crystal  space group  method  result  measured
Ti₂GeSi(120) surface  Pmn2₁  r2SCAN meta-GGA  surface energy per unit area 1.34 J/m2  -
BaLaAsO  P21/c  HSE06+D3  formation energy -2.28 eV/atom  -
Y8Ir24B5  Pm-3m  r2SCAN meta-GGA  net spin moment 0.00 Bohr magnetons per atom  -
GeSe₂  P4₂/nmc  HSE06 hybrid DFT  theoretical band gap E_g 1.09 eV  GeSe2 (amorphous): optical gap = 2.2 eV (optical absorption)